First-principles data

amorphous SiO2 with 1.4 free OH per nm², one impact of a neutral 50 eV Ar atom, incident at 75° from the normal, on a line that passes 1.09 Å from O 0.7 Å below the top and 0.87 Å from Si 1.7 Å below the top, slab at 0 K, depths below the host's highest atom, negative above it
functional: r2SCAN molecular dynamics
remark: one trajectory, not a mean; a learned potential made the glass
nearest-neighbor distance of the projectile at t = 0.8 fs: 3.39 Å
nearest-neighbor distance of the projectile at t = 5 fs: 3.22 Å
nearest-neighbor distance of the projectile at t = 9.2 fs: 3.10 Å
nearest-neighbor distance of the projectile at t = 13.4 fs: 3.12 Å
nearest-neighbor distance of the projectile at t = 17.6 fs: 3.26 Å
nearest-neighbor distance of the projectile at t = 21.7 fs: 3.42 Å

fluorinated m-HfO<sub>2</sub>(-111) slab with F coverage of 18.3 nm⁻², one impact of a neutral 25 eV Ar atom, incident along the normal, on a line that passes 1.88 Å from F 1.8 Å above the top and 1.18 Å from F 1.2 Å above the top, slab temperature 0 K, depth below the host's uppermost atom (above it counts as negative)
functional: r2SCAN molecular dynamics
remark: one trajectory, not a mean
nearest-neighbor distance of the projectile at t = 37.9 fs: 2.01 Å
nearest-neighbor distance of the projectile at t = 71.5 fs: 2.39 Å
nearest-neighbor distance of the projectile at t = 130.7 fs: 2.74 Å
nearest-neighbor distance of the projectile at t = 157.1 fs: 2.63 Å
nearest-neighbor distance of the projectile at t = 184.1 fs: 2.56 Å
nearest-neighbor distance of the projectile at t = 237.9 fs: 3.42 Å

p(2×2) buckled-dimer model of the bare Si<sub>0.5</sub>Ge<sub>0.5</sub>(100) surface, one impact of a neutral 50 eV Ar atom, θ = 0° from the surface normal, impact parameter b = 0.68 Å (Ge, depth 4.4 Å) and 1.25 Å (Si, depth 5.8 Å), T<sub>slab</sub> = 0 K, depth = 0 at the topmost host atom, negative above
functional: r2SCAN molecular dynamics
remark: one trajectory, not a mean
nearest-neighbor distance of the projectile at t = 26.4 fs: 2.32 Å
nearest-neighbor distance of the projectile at t = 31 fs: 2.04 Å
nearest-neighbor distance of the projectile at t = 38.5 fs: 1.36 Å
nearest-neighbor distance of the projectile at t = 75.8 fs: 2.05 Å
nearest-neighbor distance of the projectile at t = 206.8 fs: 2.79 Å
nearest-neighbor distance of the projectile at t = 332.8 fs: 2.88 Å

Si(100)-(2×1), with one OH and one H on each dimer, and every OH on the same side of the row, after 3.4 exchanges per nm² of OH for Cl, one impact of a neutral 25 eV Ar atom, normally incident, aimed 1.39 Å from Cl at height 1.9 Å and 1.74 Å from Si at depth 0.1 Å, substrate temperature 0 K, depths relative to the highest substrate atom, negative above it
functional: r2SCAN molecular dynamics
remark: one trajectory, not a mean
nearest-neighbor distance of the projectile at t = 1.2 fs: 3.70 Å
nearest-neighbor distance of the projectile at t = 7.1 fs: 3.10 Å
nearest-neighbor distance of the projectile at t = 13 fs: 2.55 Å
nearest-neighbor distance of the projectile at t = 19.1 fs: 2.08 Å
nearest-neighbor distance of the projectile at t = 25.9 fs: 1.90 Å
nearest-neighbor distance of the projectile at t = 33.3 fs: 2.26 Å